Q: What does DFT (PBEsol) give for Ru2SmGe2 in I4/mmm, no. 139?
A: The total magnetic moment per atom is 1.1 μ_B/atom.

Task: estimate the DFT (r2SCAN) result for a neutral Ti vacancy (site 4 of 5) in Ti5V3C4 in Cm (36-atom cell, from the pure elements).
Answer: formation energy 4.7 eV

Task: estimate the OFR2 result for a substitutional Sb impurity at the Ge site (site 3 of 3) in Si6Ge5Sn in P-4m2, no. 115 (1 out of 20) (remark: doubtful: it includes the strain energy of another functional's geometry).
Answer: substitutional energy 0.9 eV

Task: estimate the DFT (PBEsol) result for the (10-10) face of Al2Sc in P63/mmc, no. 194 (13.8 Å thick layer).
Answer: electronic density of states near the Fermi level (within about 0.2 eV) 0.717 states/eV per atom

Q: What does PET-OMat-S (machine-learned potential) give for a neutral vacancy on the Ca sublattice in CuCaO2 in Cmmm, no. 65 (32-site supercell, all Δμ = 0 relative to the elemental phases)?
A: The formation energy is 7.0 eV.

Task: estimate the DFT (PBEsol) result for NiTi2O5 in Cmcm.
Answer: ΔH_f -2.5 eV per atom

Task: estimate the hybrid DFT (HSE06) result for Tl substituting for Al (13-fold site) in MnNi2Al3 in P4/mmm (1 in 12).
Answer: electronic density of states near the Fermi level (within about 0.4 eV) 0.339 states/eV per atom, spin polarization near the Fermi level -11.18 %, net spin magnetisation per cell 13.51 Bohr magnetons and largest on-site spin moment 3.886 Bohr magnetons

Task: estimate the vdW-DF3-opt1 result for the (010) face of Zn3BeSeTe3 in Cm, no. 8 (10.3 Å thick layer) (remark: doubtful: it includes the strain energy of another functional's geometry).
Answer: γ_surf 0.4 J/m2

Task: estimate the optB88-vdW result for a W substitutional in face-centered cubic palladium (1 out of 27).
Answer: electronic density of states near the Fermi level (within about 0.4 eV) 1.463 states/eV per atom

Q: What does DFT (r2SCAN) give for BaRh2In in R-3m?
A: The mean atomic volume is 26 Å³ per atom.

Q: What does DFT-LDA give for the (001) face of Ir2Nb in I41/amd, no. 141 (12.0 Å thick layer)?
A: The work function is 4.7 eV.

Q: What does r2SCAN+SOC give for the (10-10) face of InTi2N in P63/mmc, no. 194 (7.9 Å thick layer) (remark: doubtful: it includes the strain energy of another functional's geometry)?
A: The γ_surf is 2.3 J/m2.

Task: estimate the DFT (PBEsol) result for Te substituting for Sb (site 5 of 6) in Ga5AlSb6 in Pm (1 in 12) (remark: doubtful).
Answer: substitutional energy 0.2 eV

Q: What does PET-OMat-S (machine-learned potential) give for a substitutional Ti impurity at the Sc site in ScSrSb in I4/mmm, no. 139 (1 out of 10)?
A: The substitutional energy is 0.7 eV.

Q: What does PET-OMAD-S (machine-learned potential) give for In3Ag2CuMg6Ba3 in Fmm2, no. 42?
A: The polycrystalline shear modulus in the Voigt-Reuss-Hill approximation is 9.19 GPa, the E_Hill is 25.41 GPa, the highest phonon frequency at q = 0 for the cell used in the calculation is 213.0 cm^-1, the ν_H is 0.382, the speed of sound (longitudinal, polycrystalline) is 3.151 km/s and the speed of sound (shear waves, polycrystal) is 1.378 km/s.

Task: estimate the hybrid DFT (HSE06) result for Sn3Se4 in R-3m, no. 166.
Answer: electronic density of states near the Fermi level (within about 0.2 eV) 0.342 states/eV per atom